Simulation summary

When a vacant B site in c-BN (charge -1, spin 1, about Cs symmetry, nucleus: B with 4 N at 1.51 to 1.60 Å, 3.04 Å from the atom with the most spin, mean of 2 alike) is calculated with HSE (remark: in a test radical the isotropic part was over 25% off the all-electron value), the principal ¹¹B hyperfine value (smallest in size) is -2.60 MHz, the principal ¹¹B hyperfine value (middle in size) is -5.42 MHz, the principal ¹¹B hyperfine value (largest in size) is -6.15 MHz and the core-polarization part of the isotropic ¹¹B hyperfine coupling is 0.42 MHz.